Simulation summary

BEEF-vdW predicts that Mg2ScSn3 (Cmmm) has a lowest q = 0 optical phonon frequency ν_opt (minus sign if imaginary) of 69.86 cm⁻¹. SevenNet-l3i5 (machine-learned potential) gives monoclinic SrRuPb2O6 (P2_1/c, No. 14) a lowest q = 0 optical phonon frequency ν_opt (minus sign if imaginary) of 42.36 cm⁻¹. PET-OMat-S (machine-learned potential) gives tetragonal Ti5Ru4Ga (P4/mmm, No. 123) a lowest q = 0 optical phonon frequency ν_opt (minus sign if imaginary) of 70.48 cm⁻¹. MACE-MPA-0 (machine-learned potential) predicts that rhombohedral Co2AgAl4 (R-3m, No. 166) has a lowest q = 0 optical phonon frequency ν_opt (minus sign if imaginary) of 47.91 cm⁻¹. DFT (PBEsol) predicts that ScZr5Zn4 (P4/mmm) has a lowest q = 0 optical phonon frequency ν_opt (minus sign if imaginary) of 54.35 cm⁻¹. MACE-MPA-0 (machine-learned potential) gives hexagonal Cr4InAlC2 (P-6m2, No. 187) a lowest q = 0 optical phonon frequency ν_opt (minus sign if imaginary) of 68.52 cm⁻¹. PET-OMat-S (machine-learned potential) predicts that monoclinic PdNi4 (C2/m, No. 12) has a lowest q = 0 optical phonon frequency ν_opt (minus sign if imaginary) of 134.2 cm⁻¹. PET-OMAD-S (machine-learned potential) predicts that Ti6C2N (P42/mnm) has a lowest q = 0 optical phonon frequency ν_opt (minus sign if imaginary) of -147.3 cm⁻¹. DFT (PBEsol) gives Sr2RhGa (R3m) a lowest q = 0 optical phonon frequency ν_opt (minus sign if imaginary) of 71.29 cm⁻¹. DFT (PBEsol) predicts that orthorhombic TiNb2Mo3 (Amm2, No. 38) has a lowest q = 0 optical phonon frequency ν_opt (minus sign if imaginary) of 142.3 cm⁻¹. MACE-MPA-0+D3(BJ) (machine-learned potential) predicts that tetragonal Sr4BiTe2Br (I4/mmm, No. 139) has a lowest q = 0 optical phonon frequency ν_opt (minus sign if imaginary) of 54.29 cm⁻¹. PET-MAD-S 1.6 (machine-learned potential) predicts that tetragonal ordered In0.5Al0.5S (I4/mcm, No. 140) has a lowest q = 0 optical phonon frequency ν_opt (minus sign if imaginary) of 22.95 cm⁻¹.